Simulation summary

Formula	Space group	Functional	Result
full-Heusler MgPd2Sb	-	the Boltzmann equation for a metal (on r²SCAN's electron-phonon coupling, with PBEsol's spin-orbit correction)	electronic mean free path ℓ at room temperature from r²SCAN, with any spin–orbit coupling correction included 4.5 nm; resistivity due to phonon scattering at room temperature, calculated with the r2SCAN functional and any correction for spin-orbit interaction 31.32 uOhm cm; electrical resistivity of a square nanowire 8 nm wide at room temperature (r2SCAN, with any SOC correction) 48.6 uOhm cm; Drude transport lifetime τtr at room temperature 4.62 fs; maximum-to-minimum directional resistivity ratio from r2SCAN with any spin-orbit coupling correction 1.00; minimum over directions of the phonon-limited resistivity ρ at room temperature (r2SCAN, with SOC correction if any) 31.32 uOhm cm
ZrPdSb	Pnma	the Boltzmann equation for a metal (on r²SCAN's electron-phonon coupling, with PBEsol's spin-orbit correction)	electronic mean free path ℓ at room temperature from r²SCAN, with any spin–orbit coupling correction included 3.5 nm; resistivity due to phonon scattering at room temperature, calculated with the r2SCAN functional and any correction for spin-orbit interaction 85.50 uOhm cm; electrical resistivity of a square nanowire 8 nm wide at room temperature (r2SCAN, with any SOC correction) 83.9 uOhm cm; Drude transport lifetime τtr at room temperature 9.6 fs; maximum-to-minimum directional resistivity ratio from r2SCAN with any spin-orbit coupling correction 2.05; minimum over directions of the phonon-limited resistivity ρ at room temperature (r2SCAN, with SOC correction if any) 63.51 uOhm cm
Ta3Zn	Fm-3m	the Boltzmann equation for a metal (on r²SCAN's electron-phonon coupling, with PBEsol's spin-orbit correction)	electronic mean free path ℓ at room temperature from r²SCAN, with any spin–orbit coupling correction included 2.2 nm; phonon contribution to the electrical resistivity at room temperature 70.26 uOhm cm; electrical resistivity of a square nanowire 8 nm wide at room temperature (r2SCAN, with any SOC correction) 84.5 uOhm cm; Drude relaxation time at room temperature (r2SCAN, with any spin-orbit correction) 6.4 fs; maximum-to-minimum directional resistivity ratio from r2SCAN with any spin-orbit coupling correction 1.00; minimum over directions of the phonon-limited resistivity ρ at room temperature (r2SCAN, with SOC correction if any) 70.26 uOhm cm
NbAl2	Pnma	phonons alone in r²SCAN, at 300 K	electronic mean free path ℓ at room temperature from r²SCAN, with any spin–orbit coupling correction included 7.7 nm; phonon contribution to the electrical resistivity at room temperature 26.74 uOhm cm
TiV4W	F-43m	the Boltzmann equation for a metal (on r²SCAN's electron-phonon coupling, with PBEsol's spin-orbit correction)	electronic mean free path ℓ at room temperature from r²SCAN, with any spin–orbit coupling correction included 1.5 nm; resistivity due to phonon scattering at room temperature, calculated with the r2SCAN functional and any correction for spin-orbit interaction 133.21 uOhm cm; electrical resistivity of a square nanowire 8 nm wide at room temperature (r2SCAN, with any SOC correction) 153.5 uOhm cm; Drude transport lifetime τtr at room temperature 4.11 fs; maximum-to-minimum directional resistivity ratio from r2SCAN with any spin-orbit coupling correction 1.00; minimum over directions of the phonon-limited resistivity ρ at room temperature (r2SCAN, with SOC correction if any) 133.21 uOhm cm
TaW	Cmmm	the Boltzmann equation for a metal (on r²SCAN's electron-phonon coupling, with PBEsol's spin-orbit correction)	electronic mean free path ℓ at room temperature from r²SCAN, with any spin–orbit coupling correction included 9.6 nm; resistivity due to phonon scattering at room temperature, calculated with the r2SCAN functional and any correction for spin-orbit interaction 8.16 uOhm cm; electrical resistivity of a square nanowire 8 nm wide at room temperature (r2SCAN, with any SOC correction) 15.4 uOhm cm; Drude relaxation time at room temperature (r2SCAN, with any spin-orbit correction) 10.7 fs; ratio of the resistivity along the least conductive direction to that along the most conductive 1.02; e-ph-limited resistivity at room temperature, minimised over current direction 8.08 uOhm cm
mitrofanovite Pt3Te4	-	the Boltzmann equation for a metal (on r²SCAN's electron-phonon coupling, with PBEsol's spin-orbit correction)	electronic mean free path ℓ at room temperature from r²SCAN, with any spin–orbit coupling correction included 10.1 nm; resistivity due to phonon scattering at room temperature, calculated with the r2SCAN functional and any correction for spin-orbit interaction 23.35 uOhm cm; electrical resistivity of a square nanowire 8 nm wide at room temperature (r2SCAN, with any SOC correction) 35.6 uOhm cm; Drude relaxation time at room temperature (r2SCAN, with any spin-orbit correction) 14.8 fs; ratio of the resistivity along the least conductive direction to that along the most conductive 3.73; e-ph-limited resistivity at room temperature, minimised over current direction 17.65 uOhm cm
HfMo2B2	P4/mbm	the Boltzmann equation for a metal (on r²SCAN's electron-phonon coupling, with PBEsol's spin-orbit correction)	electronic mean free path ℓ at room temperature from r²SCAN, with any spin–orbit coupling correction included 8.4 nm; resistivity due to phonon scattering at room temperature, calculated with the r2SCAN functional and any correction for spin-orbit interaction 32.31 uOhm cm; electrical resistivity of a square nanowire 8 nm wide at room temperature (r2SCAN, with any SOC correction) 31.1 uOhm cm; Drude transport lifetime τtr at room temperature 18.2 fs; maximum-to-minimum directional resistivity ratio from r2SCAN with any spin-orbit coupling correction 2.29; minimum over directions of the phonon-limited resistivity ρ at room temperature (r2SCAN, with SOC correction if any) 20.17 uOhm cm
VW3	Fm-3m	the Boltzmann equation for a metal (on r²SCAN's electron-phonon coupling, with PBEsol's spin-orbit correction)	electronic mean free path ℓ at room temperature from r²SCAN, with any spin–orbit coupling correction included 21.8 nm; resistivity due to phonon scattering at room temperature, calculated with the r2SCAN functional and any correction for spin-orbit interaction 5.12 uOhm cm; electrical resistivity of a square nanowire 8 nm wide at room temperature (r2SCAN, with any SOC correction) 20.1 uOhm cm; Drude relaxation time at room temperature (r2SCAN, with any spin-orbit correction) 23.3 fs; maximum-to-minimum directional resistivity ratio from r2SCAN with any spin-orbit coupling correction 1.00; minimum over directions of the phonon-limited resistivity ρ at room temperature (r2SCAN, with SOC correction if any) 5.12 uOhm cm
Ba2Mg6Si3	P-62m	phonons alone in r²SCAN, at 300 K	electronic mean free path ℓ at room temperature from r²SCAN, with any spin–orbit coupling correction included 3.7 nm; resistivity due to phonon scattering at room temperature, calculated with the r2SCAN functional and any correction for spin-orbit interaction 114.68 uOhm cm
Sr2CuSi3	Fmmm	phonons alone in r²SCAN, at 300 K	electronic mean free path ℓ at room temperature from r²SCAN, with any spin–orbit coupling correction included 18.6 nm; phonon contribution to the electrical resistivity at room temperature 42.36 uOhm cm
La3Ni4Ge4	Immm	phonons alone in r²SCAN, at 300 K	electronic mean free path ℓ at room temperature from r²SCAN, with any spin–orbit coupling correction included 2.6 nm; resistivity due to phonon scattering at room temperature, calculated with the r2SCAN functional and any correction for spin-orbit interaction 78.48 uOhm cm
Sc2GaAs	Cmcm	phonons alone in r²SCAN, at 300 K	electronic mean free path ℓ at room temperature from r²SCAN, with any spin–orbit coupling correction included 8.2 nm; resistivity due to phonon scattering at room temperature, calculated with the r2SCAN functional and any correction for spin-orbit interaction 34.63 uOhm cm
CrB-type niobium monoboride	Cmcm	phonons alone in r²SCAN, at 300 K	electronic mean free path ℓ at room temperature from r²SCAN, with any spin–orbit coupling correction included 16.2 nm; resistivity due to phonon scattering at room temperature, calculated with the r2SCAN functional and any correction for spin-orbit interaction 9.65 uOhm cm
CaGaSn	P6_3/mmc	the Boltzmann equation for a metal (on r²SCAN's electron-phonon coupling, with PBEsol's spin-orbit correction)	electronic mean free path ℓ at room temperature from r²SCAN, with any spin–orbit coupling correction included 23.3 nm; resistivity due to phonon scattering at room temperature, calculated with the r2SCAN functional and any correction for spin-orbit interaction 45.68 uOhm cm; electrical resistivity of a square nanowire 8 nm wide at room temperature (r2SCAN, with any SOC correction) 101.2 uOhm cm; Drude relaxation time at room temperature (r2SCAN, with any spin-orbit correction) 37.8 fs; maximum-to-minimum directional resistivity ratio from r2SCAN with any spin-orbit coupling correction 1.43; minimum over directions of the phonon-limited resistivity ρ at room temperature (r2SCAN, with SOC correction if any) 36.49 uOhm cm
LaNi3Rh2	Cmmm	phonons alone in r²SCAN, at 300 K	electronic mean free path ℓ at room temperature from r²SCAN, with any spin–orbit coupling correction included 4.2 nm; resistivity due to phonon scattering at room temperature, calculated with the r2SCAN functional and any correction for spin-orbit interaction 25.30 uOhm cm